DFT results

GaInSTe (space group Ima2), at p = 4.5 GPa; PBE0; volume per atom 24 Å3/atom
Ti2TaV3C4 (space group P-3m1); HSE06 hybrid DFT; volume per atom 11 Å3/atom